Calculations on trigonal HfLiNaF₆ (space group P312) with mTASK (remark: doubtful) yield a conduction-band effective mass of 8.22 m₀.